rev-vdW-DF2 gives CH2CH2OH adsorbed on Ru(0001) precovered with 1.9 (EtCp) per nm² (1.59 nm² cell) a d(O–H) in the adsorbate of 0.98 Å.
rev-vdW-DF2 predicts that adsorbed CH$_3$C(CH)OH on Al/Rh-terminated RhAl(110) has a d(O–H) in the adsorbate of 0.99 Å.